Computed values

Crystal, Space group, Functional, Largest atomic moment [μB], Magnetisation [T], Size of the spin polarisation at Fermi level [%], Lead of parallel spins over the best other order [meV per magnetic atom]
Mn₂RuP, #123, DFT-r2SCAN, 3.43, 0.00, 0.00, -160
Mn₂RhIr, #65, DFT-r2SCAN, 3.54, 0.00, 0.00, -73